Simulation summary

TaW5Ti2 (space group I4/mmm) / EAM (force field) / elastic modulus C44 128.5 GPa / isotropic Poisson ratio (VRH) 0.290 / longitudinal sound speed in the polycrystalline material 4.998 km/s / transverse elastic wave velocity in the polycrystal 2.720 km/s / Debye temperature derived from elastic moduli 355.1 K
LaPtSb (space group F-43m) / PBEsol / lowest ω_opt(Γ) (< 0 if imaginary) 92.33 cm^-1 / isotropic average of the lattice thermal conductivity tensor at 300 K 1.274 W m⁻¹ K⁻¹ / average lattice thermal conductivity of the isotopically pure crystal at 300 K 1.275 W m⁻¹ K⁻¹